## CsAs2Se3 in Pnma, Br_{Se} defect, Wyckoff position 4c at (0.09, 0.25, 0.59), growth conditions giving the defect its lowest formation energy
r²SCAN+rVV10 with HSE06 band edges results
energy of formation for net charge +1 with the electron chemical potential at the VBM: -0.06 eV
energy of formation for net charge 0 with the electron chemical potential at the VBM: 1.10 eV
energy of formation for net charge -1 with the electron chemical potential at the VBM: 2.40 eV

## Ta4Pd3S16 in C2/m
r²SCAN+rVV10 results
exfoliation energy: 21.0 meV Å⁻²
E_exfol/atom: 69 meV atom⁻¹
monolayer WF: 5.65 eV
monolayer thickness between outermost atomic centers: 3.55 Å
bulk layer spacing d: 5.92 Å

## SrP15 in P-1, (1-13) facet, top layer 3 P, then half a plane of P, 2 P, P, 3 P, half a plane of P and Sr
r²SCAN+rVV10 results
E_surf: 0.27 J m-2

## h-BN in P63/mmc, B on N's site next to Be on B's site
HSE06 results
remark: B_N–Be_B(+1) may not be converged
metastable (+2/+1) level relative to the valence band maximum: 1.03 eV
metastable (+2/+1) level's depth below the conduction band minimum: 4.52 eV

## δ-Ni2Al3, (01-11) facet, top layer Al, then Ni
r²SCAN results
average surface stress (fxx + fyy)/2 (positive in tension): 1.0 N/m

## Al2HfO5 in Cmcm, (100) facet, top layer Al2HfO5, then Al2HfO5, from the bulk band edges
r²SCAN results
IP: 6.42 eV

## hexagonal NbB2, (0001) facet, top layer Nb, then 2 B and, on the other side, top layer 2 B, then Nb
r²SCAN results
mean surface energy γ: 2.97 J m-2
average of the principal surface stresses (mean of both faces, tension positive): 1.5 N/m

## CdGa2SnAs4 in I-42m, Cd migration by the interstitial mechanism, charge: 2, path: the easiest that leads in all three directions
r²SCAN+rVV10 on a learned potential's paths results
migration barrier Em for 3D percolation: 0.66 eV